Calculated properties

formula; case; theory; remark; result
gaseous Si(SiH3)⁺; singlet, cation of: (silyl)silicon; ωB97X-D3(BJ); -; "central Si partial charge (Hirshfeld) 0.75 e; total charge of the silyl moiety in the Hirshfeld scheme 0.25 e"
gaseous Si(SiH3)Cl; name: chloro(silyl)silicon; ωB97X-D3(BJ); -; "central Si partial charge (Hirshfeld) 0.18 e; total charge of the silyl moiety in the Hirshfeld scheme -0.06 e; net Hirshfeld charge on the Cl atom -0.12 e"
gaseous Si5H12⁻; doublet, anion of: neopentasilane; ωB97X-D3(BJ); -; "central Si partial charge (Hirshfeld) -0.18 e; least positive Hirshfeld charge on one silyl ligand -0.26 e; most positive Hirshfeld charge on one silyl ligand -0.16 e; Hirshfeld spin population on the central Si atom 0.32; lowest Hirshfeld spin population on one silyl ligand 0.03; highest Hirshfeld spin population on one silyl ligand 0.30"
gaseous SiF3(OSiMe3)⁻; doublet, anion of: trifluoro(trimethylsiloxy)silane; ωB97X-D3(BJ); the ion is at best metastable; "central Si partial charge (Hirshfeld) 0.24 e; lowest Hirshfeld partial charge on any F atom -0.31 e; most positive Hirshfeld charge on a single F atom -0.27 e; Hirshfeld charge on the trimethylsiloxo ligand -0.38 e; Hirshfeld spin population on the central Si atom 0.70; least positive Hirshfeld spin population of any fluorine atom 0.03"
gaseous SiF(OSiH3)⁺; doublet, cation of: fluoro(siloxo)silicon; ωB97X-D3(BJ); -; "central Si partial charge (Hirshfeld) 0.94 e; net Hirshfeld charge on the F atom -0.09 e; Hirshfeld charge on the siloxo ligand 0.15 e; Hirshfeld spin population on the central Si atom 0.78; integrated spin density on the F atom (Hirshfeld partitioning) 0.10; Hirshfeld spin population on the siloxo ligand 0.13"
gaseous Si(OSiH3)⁻; triplet, anion of: (siloxo)silicon; ωB97X-D3(BJ); -; "central Si partial charge (Hirshfeld) -0.53 e; Hirshfeld charge on the siloxo ligand -0.47 e; Hirshfeld spin population on the central Si atom 1.75; Hirshfeld spin population on the siloxo ligand 0.25"
gaseous Si(CH2SiMe3)Cl3; name: trichloro(trimethylsilylmethyl)silane; ωB97X-D3(BJ); -; "central Si partial charge (Hirshfeld) 0.36 e; Hirshfeld charge on the trimethylsilylmethyl ligand -0.03 e; Hirshfeld charge q(Cl) per atom -0.11 e"
gaseous SiH2(OSiMe3)⁻; singlet, anion of: dihydrido(trimethylsiloxo)silicon; ωB97X-D3(BJ); -; "central Si partial charge (Hirshfeld) -0.23 e; partial charge (Hirshfeld) per terminal H on the central Si -0.16 e; Hirshfeld charge on the trimethylsiloxo ligand -0.45 e"
gaseous SiH3SiH⁻; doublet, anion of: silylsilylene; ωB97X-D3(BJ); -; "central Si partial charge (Hirshfeld) -0.47 e; Hirshfeld atomic charge of the terminal H on the Si centre -0.15 e; total charge of the silyl moiety in the Hirshfeld scheme -0.38 e; Hirshfeld spin population on the central Si atom 0.80; Hirshfeld spin population on the terminal H atom bonded to the central Si 0.03; Hirshfeld spin population (Nα − Nβ) of the SiH₃ moiety 0.17"
gaseous Si(SiH3)Cl2; name: dichloro(silyl)silicon; ωB97X-D3(BJ); -; "central Si partial charge (Hirshfeld) 0.19 e; total charge of the silyl moiety in the Hirshfeld scheme 0.04 e; Hirshfeld charge q(Cl) per atom -0.12 e; Hirshfeld spin population on the central Si atom 0.66; Hirshfeld spin population (Nα − Nβ) of the SiH₃ moiety 0.14; Hirshfeld spin density on each chlorine atom 0.10"
gaseous SiCl3(NSi2H6)⁺; doublet, cation of: trichloro(disilylamino)silane; ωB97X-D3(BJ); -; "central Si partial charge (Hirshfeld) 0.42 e; Hirshfeld charge q(Cl) per atom 0.01 e; Hirshfeld charge on the disilylamido ligand 0.55 e; Hirshfeld spin population on the central Si atom 0.03; least positive Hirshfeld spin population of any chlorine atom 0.00; highest Hirshfeld atomic spin density on any Cl atom 0.04"